[PBEsol] monoclinic ordered Ba₂Si₀.₅Ge₀.₅Te₄ (Pm, No. 6): atomic volume = 36.2 Å^3/atom
[r2SCAN+D3(BJ)-ATM+SOC] CsBr3 (R-3m), (11-20) surface, 12.8 Å film: theoretical direct band gap = 2.277 eV
[r2SCAN+rVV10] monoclinic PbCO₂Cl (C2/m, No. 12), phosphorus substituting for carbon (P(C)), substituted fraction x = 1/8 (remark: doubtful: the cell's symmetry or starting geometry may have kept it from a lower structure): largest on-site spin moment = 0.087 Bohr magnetons
[r2SCAN] orthorhombic Na₂FeSe₂ (Ibam, No. 72), neutral iron self-interstitial (Feᵢ), 30-atom cell, chemical potentials of the pure elements (remark: not the ground state): formation enthalpy = 2.27 eV
[LDA] AuAg6Zn2, (110) film, about 11 Å thick (on the ordered crystal's own axes), with In for the outermost Ag: average DOS within approximately ±0.2 eV of the Fermi level = 0.317 states/eV per atom
[MS-B86bl] monoclinic BaAgInP₂ (C2/m, No. 12), (001) surface plane, film 9.1 angstroms in thickness (remark: doubtful: it includes the strain energy of another functional's geometry): γ_surf = 0.25 J m-2
[HSE06] orthorhombic Na₂LiSc₆Nb₃N₁₂ (Fmm2, No. 42): atomic volume = 11.3 Å^3/atom
[PBEsol] orthorhombic Ga₃Al₃PAs₅ (Pmm2, No. 25): theoretical max. energy gap near E_F = 1.267 eV, theoretical energy gap between occupied and unoccupied states = 1.267 eV
[HSE06] trigonal Y₃Ag₂Al (P3̄m1, No. 164): average DOS within approximately ±0.4 eV of the Fermi level = 0.577 states/eV per atom
[BEEF-vdW] orthorhombic ordered Mg₀.₂Zn₀.₈S₀.₈Se₀.₂ (Imm2, No. 44): electron effective mass = 0.18 mₑ
[r2SCAN] monoclinic Sn₂Si₆C₇Ge (Cm, No. 8), neutral carbon vacancy defect (v(C)) (site 4 of 7), 32-atom supercell: average DOS within approximately ±0.4 eV of the Fermi level = 0.116 states/eV per atom
[HSE06+D3(BJ)] HfS3 (P21/m), Cu substituting for S (site 1 of 3), 1 in 24 (remark: doubtful: it includes the strain energy of another functional's geometry): ΔE_sub = 1.46 eV
[PET-MAD-S 1.6 (machine-learned potential)] orthorhombic Rb₂PdSSe (Cmc2₁, No. 36) (remark: without LO-TO splitting): maximum zone-center phonon frequency (no LO-TO splitting) = 311 cm-1
[r2SCAN] tetragonal Al₃N₂As (I4̄m2, No. 119), selenium substituting for arsenic (Se(As)), with 11.1% selenium and -0.75% equibiaxial strain parallel to (001) in the ordered crystal's frame: average DOS within approximately ±0.4 eV of the Fermi level = 0.083 states/eV per atom
[r2SCAN] tetragonal HfSe (I4₁md, No. 109): cell parameter a = 3.543 angstrom, cell length c = 12.27 angstrom, density = 11.11 g/cm3, average nearest-neighbour interatomic distance = 2.705 angstrom, mean nearest-neighbour (NN) distance of selenium for a coordination number of 6 = 2.706 angstrom
[LDA] PtBiS (P213), (001) surface, 9.4 Å film: average DOS within approximately ±0.2 eV of the Fermi level = 0.385 states/eV per atom
[r2SCAN] monoclinic Cu₈Ti₃ (C2/m, No. 12): cell parameter a = 7.987 angstrom, unit cell dimension b = 3.807 angstrom, cell length c = 9.774 angstrom, density = 7.667 g/cm3, average nearest-neighbour interatomic distance = 2.559 angstrom, interaxial angle β in the conventional cell = 108.2 degrees
[LDA] rutile titanium dioxide, (110) surface plane, film 13.0 angstroms in thickness (remark: doubtful: it includes the strain energy of another functional's geometry): γ_surf = 0.78 J m-2 [measured: TiO2 (rutile, P42/mnm): mean surface energy = 2.2 J/m² (surface enthalpy)]
[SevenNet-l3i5 (machine-learned potential)] monoclinic ordered Ta₀.₂₅Nb₀.₇₅CoP (Pm, No. 6): formation energy per atom = -0.90 eV/atom
[HSE06] monoclinic CaTi₂WO₈ (C2/m, No. 12), (100) surface plane, film 3.5 angstroms in thickness: theoretical direct band gap = 1.780 eV
[PBEsol] Pt2B (P63/mmc), Hf substituting for Pt, 1 in 16: cell parameter a = 2.953 angstrom, cell length c = 10.22 angstrom, avg. dopant–NN distance (3 neighbors) = 2.577 angstrom, relative change in volume per atom = 2.487 %
[HSE06] rhombohedral Ge₂Si₅C₅Sn₂ (R3m, No. 160), neutral copper at an interstitial site (Cuᵢ), 42-atom cell, chemical potentials of the pure elements (remark: doubtful: it includes the strain energy of another functional's geometry): formation enthalpy = 1.71 eV
[rVV10] trigonal TaSnS₃Se (P3m1, No. 156) (remark: doubtful): average DOS within approximately ±0.4 eV of the Fermi level = 0.338 states/eV per atom
[PBEsol] trigonal PuNiGa (P31m, No. 157) (remark: not the ground state): average DOS within approximately ±0.4 eV of the Fermi level = 2.189 states/eV per atom, spin polarization near the Fermi level = 73.57 %, largest on-site spin moment = 4.587 Bohr magnetons